Computed values

Calculations on an O atom (bonded to 1 In and 3 Zn; 2.71 Å from the defect) at interstitial H (charge -1; as a hydroxyl; nearest metals Zn at 2.5 Å, Zn at 2.5 Å, In at 2.5 Å, Zn at 2.6 Å and Zn at 2.8 Å) in non-crystalline In-Zn oxide of metal composition In:Zn = 1:2 with HSE06 on r²SCAN geometries (remark: such values missed their lab check; a learned potential made the glass; metals trap two of the electrons, and in HSE06 such forms are almost never as stable as charge +1) yield a ¹⁷O NMR quadrupolar coupling parameter C_Q of -2.04 MHz.

Calculations on the gas-phase dissociative electron attachment e⁻ + SbEt2 → SbEt + C2H5⁻ with B2GP-PLYP-D3(BJ)//ωB97X-D3(BJ) (remark: not checked against measurements) yield a thermochemical onset at 0 K of 2.40 eV.

With rev-vdW-DF2, we obtain for breakdown of CH₃C(C)CCH already adsorbed on ruthenium (0001) into CH₃CC* and CHC* (remark: not checked against measurements) a reaction energy at infinite separation of the adsorbed species of 0.06 eV.

Calculations on the carbon–yttrium neutral-atom pair in isolation (lowest state found, referenced to the free atoms) with scalar-relativistic PBE0 (remark: not checked against measurements) yield a potential energy of interaction with the atoms 0.9 Å apart of 64.15 eV, a potential energy of interaction with the atoms 1 Å apart of 37.25 eV, a potential energy of interaction with the atoms 1.1 Å apart of 20.98 eV, a potential energy of interaction with the atoms 1.2 Å apart of 11.13 eV, a potential energy of interaction with the atoms 1.3 Å apart of 5.165 eV and a potential energy of interaction with the atoms 1.4 Å apart of 1.485 eV.

With PBEsol on r²SCAN geometries, we obtain for Co diffusion via vacancies in NiSi (Pnma, No. 62) (Ni-site species + V_Ni pair, cell setting with b < a < c) a m_Co at the TS of 0.0 μ_B.

With DLPNO-CCSD(T)/CBS//B3LYP-D4 plus ωB97M-V/SMD solvation, we obtain for the hydrolysis of the Si-Si bond in SiF₃-SiH₃ (a cluster model of silicon) in aqueous solution (associative pathway in pure water, 3 extra explicit H2O) (remark: this method missed its lab check) a reactant-complex free energy at 25 °C, referenced to the free reactants of 25.5 kJ mol⁻¹, a free energy of TS1 (Si–O formation with H transfer) relative to the isolated reactants at 25 °C of 55.8 kJ mol⁻¹, a Gibbs free energy change for forming the intermediate adduct from the separated reactants at 25 °C of 32.0 kJ mol⁻¹, a ΔG(TS2) vs. separated reactants (Si–Si cleavage, 3 H transfers, 25 °C) of 115.0 kJ mol⁻¹ and a Gibbs free energy of the product complex relative to the separated reactants at 25 °C of -77.5 kJ mol⁻¹.

With transition-state theory on RPBE//r²SCAN+rVV10, we obtain for the etch step (*Ge)(*Si)SiCl2 + Cl(g) → (*Si)SiCl3 + *Ge• (Cl• breaking the Si-Ge back bond, from the Si side; once the site has reacted with 1 Cl2; Ge in place of one of the site's Si neighbours) on Si(100)-(2×1) passivated with one Cl per dimer atom (two per dimer) (surface area of 1.18 nm² per cell) (remark: r2SCAN+rVV10 missed its lab check on barriers; includes the strain of a crowded layer; semilocal DFT tends to lower or remove radicals' barriers) a base-10 logarithm of the forward rate constant in s⁻¹ at 25 °C, with the adsorbed state as the initial state of 6.9 and a base-10 logarithm of the forward rate constant in s⁻¹ at 250 °C, with the adsorbed state as the initial state of 9.1.

With PBEsol on r²SCAN geometries, we obtain for one impact of a neutral 5 eV O atom on pristine monoclinic HfO₂(1̄11) (incident along the normal, on a line that passes 0.80 Å from O 1.2 Å below the top and 1.59 Å from Hf 1.2 Å below the top, slab at 0 K, at the moment of the greatest force on the projectile) (remark: not checked against measurements; one trajectory, not a mean) a potential energy referenced to the undisturbed surface and a distant projectile of 1.75 eV.

With r²SCAN+rVV10, we obtain for a 5-layer stack of MoS2 in AbA CaC AcA CaC AcA stacking (stacking order: bottom → top, anions: uppercase) (remark: not checked against measurements) a calculated energy band gap of 1.11 eV.

With r²SCAN+rVV10, we obtain for Mo adatom on a free-standing 1H-MoS₂ monolayer with a nearest-neighbour S divacancy in the top layer (remark: this method missed its lab check) a binding energy at the most stable site, relative to the free atom (positive = bound) of 4.15 eV, an energy at the top of the pass-through barrier, relative to the atom far from the sheet of -1.30 eV, an adsorption energy at the most stable site relative to bulk Mo, negative if more stable than the bulk of 1.84 eV, a relative energy of the pass-through transition state (zero: Mo atom in its bulk) of 4.69 eV, a most favorable site energy, adatom on the perfect sheet as reference of -2.97 eV and an energy relative to an adatom on the pristine sheet at the transition state for passing through of -0.12 eV.

With r²SCAN+rVV10, we obtain for CH₄ on amorphous SiO₂ with fluorine at 4.1 per nm² (molecular adsorption, coverage 0.69 nm⁻²) (remark: not checked against measurements; one small patch, and a learned potential made the glass; the surface is metastable, as it has a lower form) a ΔE_ads (negative means binding) of -0.20 eV.

With LAK, we obtain for NbTe4 (P4/mcc) (r2SCAN structure) (remark: without dispersion, so weakly bound layers or chains may lie too far apart) a Fermi velocity averaged over the Fermi surface of 4.95 ×10⁵ m/s.